Simulation summary

PBEsol+DMFT run on TiFeNiAl intermetallic (F-43m, #216), neutral nickel vacancy defect, simulation box of 32 atoms (remark: doubtful: the cell, or its vacuum, may be too small for this result) finished: largest lasting moment of a d shell in the paramagnet = 0.757 μB, largest instantaneous moment of a d shell = 1.797 μB
PBEsol+DMFT run on Ti₅C₄O (R-3m, #166) finished: largest lasting moment of a d shell in the paramagnet = 0.064 μB, largest instantaneous moment of a d shell = 1.505 μB
PBEsol+DMFT run on Ti₂ZnAl₃ intermetallic (P6₃/mmc, #194), (10-10) face, 4.4 Å thick film finished: largest lasting moment of a d shell in the paramagnet = 0.402 μB, largest instantaneous moment of a d shell = 1.720 μB, mass enhancement of the quasiparticles = 1.329
PBEsol+DMFT run on MnSn (P6/mmm), (10-10) surface, 7.7 Å film finished: largest lasting moment of a d shell in the paramagnet = 3.327 μB, largest instantaneous moment of a d shell = 3.514 μB
PBEsol+DMFT run on HfRhPdSn (F-43m) finished: largest lasting moment of a d shell in the paramagnet = 0.058 μB, largest instantaneous moment of a d shell = 1.171 μB
PBEsol+DMFT run on Al₆C₃N₂ (R-3m, #166), aluminum-site rhodium (next to 1 N), substituted fraction x = 1/24 finished: largest lasting moment of a d shell in the paramagnet = 0.501 μB, largest instantaneous moment of a d shell = 1.254 μB
PBEsol+DMFT run on SrCr₂As₂ (strontium chromium arsenide) (I4/mmm, #139), neutral strontium vacancy defect, simulation box of 25 atoms (remark: not the ground state) finished: largest lasting moment of a d shell in the paramagnet = 3.122 μB, largest instantaneous moment of a d shell = 3.486 μB
PBEsol+DMFT run on MnO₂ (manganese dioxide) (Pnnm, #58), neutral oxygen vacancy defect, simulation box of 24 atoms finished: largest lasting moment of a d shell in the paramagnet = 3.666 μB, largest instantaneous moment of a d shell = 3.792 μB
PBEsol+DMFT run on NbMn4P2 (P42/mnm) finished: largest lasting moment of a d shell in the paramagnet = 0.455 μB, largest instantaneous moment of a d shell = 1.994 μB, mass enhancement of the quasiparticles = 1.542
PBEsol+DMFT run on MoZnInF6 (P312), (11-20) surface, 5.5 Å film finished: largest lasting moment of a d shell in the paramagnet = 2.858 μB, largest instantaneous moment of a d shell = 2.952 μB
PBEsol+DMFT run on PdNiF₆ (palladium nickel fluoride) (R-3, #148), (11-20) face, 4.9 Å thick film finished: largest lasting moment of a d shell in the paramagnet = 1.943 μB, largest instantaneous moment of a d shell = 1.960 μB
PBEsol+DMFT run on ordered In₀.₂₅Ga₀.₇₅VO₄ (C2, #5) finished: largest lasting moment of a d shell in the paramagnet = 0.057 μB, largest instantaneous moment of a d shell = 1.452 μB
PBEsol+DMFT run on MnHgSe₂ (manganese mercury selenide) (P6₃/mmc, #194), neutral manganese vacancy defect, simulation box of 32 atoms finished: largest lasting moment of a d shell in the paramagnet = 3.132 μB, largest instantaneous moment of a d shell = 3.372 μB
PBEsol+DMFT run on VNiSi (vanadium nickel silicide) (Pnma, #62), (010) face, 5.3 Å thick film finished: largest lasting moment of a d shell in the paramagnet = 1.592 μB, largest instantaneous moment of a d shell = 2.458 μB, mass enhancement of the quasiparticles = 2.425
PBEsol+DMFT run on FeCoNiAl (F-43m), neutral Ni-on-Fe antisite, 32-atom cell finished: largest lasting moment of a d shell in the paramagnet = 2.569 μB, largest instantaneous moment of a d shell = 2.776 μB
PBEsol+DMFT run on W2Ir3Co3 (P-6m2), neutral W vacancy (site 1 of 2), 24-atom cell finished: largest lasting moment of a d shell in the paramagnet = 0.346 μB, largest instantaneous moment of a d shell = 1.527 μB